PBEsol ΔSCF on r2SCAN+rVV10 geometries predicts that an F atom (in F5Mo; bonded to Mo; accepting an H bond from O; one of 4 alike) of the adsorbed product of the step O-H* + MoF6 → O-MoF5* + HF on hydroxylated α-Al2O3(0001) surface with 15.3 bridging OH groups per nm² (surface coverage 0.73 nm⁻²) (remark: its lab check passed, but had no case like this; the product may have lower forms; less sure, as electrons probably drifted into a level that the hole pulls down) has a core-level F 1s binding energy (from the vacuum level of the adsorbate-free surface, calibrated to one measured line) of 689.82 eV. HSE06 ΔSCF on r2SCAN+rVV10 geometries gives an F atom (bonded to 3 Hf of the surface) of reacted F2 (split into 2 × F (on Hf)) on HfO2(-111) (monoclinic, clean surface) (surface coverage 0.76 nm⁻²) (remark: its lab check passed, but had no case like this; other products may be lower) a core-level F 1s binding energy (from the vacuum level of the adsorbate-free surface, calibrated to one measured line) of 689.19 eV. PBEsol ΔSCF on r2SCAN+rVV10 geometries predicts that an F atom (bonded to Ta; F-Ta 1.88 Å) of intact adsorbed TaF5 on bare Ru(0001) (coverage 0.99 per nm²) (remark: its lab check passed, but had no case like this; a charge-transfer final state, so the main line may lie higher) has a core-level F 1s binding energy (from the Fermi level, calibrated to one measured line) of 684.06 eV. PBEsol ΔSCF on r2SCAN+rVV10 geometries predicts that an F atom (in F5W; bonded to W, and to Al of the surface; F-W 2.12 Å, F-surface Al 1.83 Å) of reacted WF6 (split into F5W (on Al and Ni) and F (on Al)) on clean (110) surface of NiAl (surface coverage 1.08 nm⁻²) (remark: its lab check passed, but had no case like this; other products may be lower) has a core-level F 1s binding energy (from the Fermi level, calibrated to one measured line) of 685.08 eV. r2SCAN ΔSCF on r2SCAN+rVV10 geometries predicts that an F atom (bonded to Hf; one of 4 alike) of intact adsorbed HfF4 on α-cristobalite SiO2(101) slab with single (Q3) silanols at a coverage of 4.9 nm⁻² (surface coverage 0.61 nm⁻²) (remark: its lab check passed, but had no case like this) has a core-level F 1s binding energy (from the vacuum level of the adsorbate-free surface, calibrated to one measured line) of 690.95 eV. r2SCAN ΔSCF on r2SCAN+rVV10 geometries predicts that an F atom (in F5W; bonded to W; F-W 1.91 Å; one of 3 alike) of reacted WF6 (split into F5W (on Si) and F (on Si)) on NiSi(010) (clean surface, Pnma indexing, b = shortest axis) (surface coverage 0.89 nm⁻²) (remark: its lab check passed, but had no case like this; the thin slab distorts; the surface is metastable, as it has a lower form; other products may be lower) has a core-level F 1s binding energy (from the Fermi level, calibrated to one measured line) of 684.33 eV.